Crystal & Symmetry & System & Method & Remark & Substitution energy [eV] \\
\hline
SnSi3C2Ge2 & Pmm2, no. 25 & Sb substitutional on Ge (2-fold site), +3% biaxial strain in the (001) plane (indexed on the ordered cell), 1 in 8 & DFT (PBEsol) & - & 0.1 \\
SnAu5 & R32, no. 155 & In substitutional on Sn, site fraction 1/4 & DFT-LDA & doubtful & -0.1 \\